Task: estimate the HSE06 result for GaAl2GeO5N [Cm, monoclinic].
Answer: magnetic moment per atom 0.0 μB per atom

Task: estimate the r2SCAN+rVV10 result for Li3NbO4 [I-43m].
Answer: magnetic moment per atom 0.0 μB per atom

Q: What does r²SCAN give for Nb2WO3 [P4/mmm, tetragonal]?
A: The magnetic moment per atom is 0.0 μB per atom.

Q: What does r2SCAN+U+rVV10 give for Cu2(BF4)F3 [P-1]?
A: The magnetic moment per atom is 0.0 μB per atom.

Task: estimate the HSE06 result for monoclinic gallium oxide.
Answer: magnetic moment per atom 0.0 μB per atom

Q: What does r²SCAN give for Ta3Ge [P42/n]?
A: The magnetic moment per atom is 0.0 μB per atom.

Task: estimate the r²SCAN result for Dy6ReO12 [P21/c] (remark: 4f moments left out).
Answer: magnetic moment per atom 0.0 μB per atom

Task: estimate the r²SCAN result for Ca8MgNiPtCd [Imm2, orthorhombic].
Answer: magnetic moment per atom 0.0 μB per atom

Task: estimate the r²SCAN result for ordered Zr0.25Ti0.75C [R-3m, rhombohedral].
Answer: magnetic moment per atom 0.0 μB per atom

Q: What does r²SCAN give for aluminum antimonide?
A: The magnetic moment per atom is 0.0 μB per atom.

Q: What does r²SCAN give for SrZnSbF [R-3m, rhombohedral]?
A: The magnetic moment per atom is 0.0 μB per atom.

Task: estimate the r²SCAN result for NiPt4S5 [P4_2/mmc, tetragonal].
Answer: magnetic moment per atom 0.0 μB per atom

Q: What does r²SCAN give for Mn2CoPd [Fm-3m]?
A: The magnetic moment per atom is 2.3 μB per atom.

Q: What does r2SCAN+U give for Sr6YFe(BO3)6 [R-3, rhombohedral] (remark: the magnetic order is undecided)?
A: The magnetic moment per atom is 0.2 μB per atom.

Q: What does r²SCAN give for Sc9Mo11Ge4Si12 [Pm, monoclinic]?
A: The magnetic moment per atom is 0.0 μB per atom.

Q: What does r²SCAN give for TlCuCd2Sb2Se4S2 [I-42m, tetragonal]?
A: The magnetic moment per atom is 0.0 μB per atom.

Task: estimate the r2SCAN+U result for Ba8Sr2Mg2Ga2OsTa2W3O30 [Immm, orthorhombic].
Answer: magnetic moment per atom 0.0 μB per atom

Task: estimate the r²SCAN result for NaAsP2S6 [P1].
Answer: magnetic moment per atom 0.0 μB per atom

Task: estimate the r²SCAN result for tetragonal triiron boride [I-4, tetragonal].
Answer: magnetic moment per atom 1.8 μB per atom

Q: What does r2SCANh give for cadmium metatantalate [Pmn2_1, orthorhombic]?
A: The magnetic moment per atom is 0.0 μB per atom.

Task: estimate the r2SCAN+rVV10 result for Cs2SnP2 [Ibam].
Answer: magnetic moment per atom 0.0 μB per atom

Task: estimate the r²SCAN result for Li2MgCdP2 [P-4m2].
Answer: magnetic moment per atom 0.0 μB per atom

Task: estimate the r2SCAN+rVV10 result for ZnAlNOF6 [Imma, orthorhombic].
Answer: magnetic moment per atom 0.0 μB per atom

Task: estimate the r2SCAN+rVV10 result for PbBiO2Cl [Pnma, orthorhombic].
Answer: magnetic moment per atom 0.0 μB per atom

Task: estimate the r2SCAN+rVV10 result for Li2Ti6Zn [I4/mmm, tetragonal].
Answer: magnetic moment per atom 0.0 μB per atom

Task: estimate the HSE06 result for ordered Mg0.5Zn0.5O [P-4m2, tetragonal].
Answer: magnetic moment per atom 0.0 μB per atom

Q: What does r²SCAN give for scandium trialuminide [I4/mmm, tetragonal]?
A: The magnetic moment per atom is 0.0 μB per atom.

Task: estimate the r²SCAN result for WFeSi [F-43m, cubic].
Answer: magnetic moment per atom 0.0 μB per atom

Task: estimate the r²SCAN result for CsAsTeO6 [P312].
Answer: magnetic moment per atom 0.0 μB per atom

Task: estimate the r2SCAN+rVV10 result for Li3Zr3Rh3Sn2Si [Imm2].
Answer: magnetic moment per atom 0.0 μB per atom

Task: estimate the r2SCAN+rVV10 result for BiSb3Te6 [R3m, rhombohedral].
Answer: magnetic moment per atom 0.0 μB per atom

Q: What does r2SCAN+rVV10 give for PbGe2O6 [P-31m, trigonal]?
A: The magnetic moment per atom is 0.0 μB per atom.